Formula	Space group	Functional	Remark	E_form [eV/atom]	lab value
tetragonal Cd2SnMg2Se5 (cadmium tin magnesium selenide)	No. 107	DFT-PBEsol	-	-0.75	-
Hg4SSeTe2	C2/m	DFT-PBEsol	-	-0.08	-
Au6In	R-3	WC	doubtful: it includes the strain energy of another functional's geometry	-0.02	-
β-B2O3	-	DFT-PBEsol	-	-2.47	B2O3 (phase not stated): formation enthalpy -1264 kJ/mol, or -2.62 eV/atom (298 K)